Simulation summary

[GGA-PBEsol] AlCo in Pnma: calculated density = 6.106 g/cm^3, nearest-neighbor distance averaged over all atoms = 2.429 Å, lattice constant a = 4.710 Å, unit-cell parameter b = 4.038 Å, lattice constant c = 4.914 Å, mean distance d_avg of the 11 nearest atoms from the Al site = 2.544 Å; vs observed: AlCo (Pm-3m): density 6.04 g/cm³
[r²SCAN] WGa8 in No. 139: V/N = 16.4 Å³/atom